Q: What does r2SCAN give for TiV3Ga2C2 [P3m1]?
A: The resistivity times mean free path along worst axis is 33.0 ×10⁻¹⁶ Ω m².

Task: estimate the r2SCAN result for orthorhombic SrGa$_{2}$Ge [Pnma].
Answer: resistivity times mean free path along worst axis 84.6 ×10⁻¹⁶ Ω m²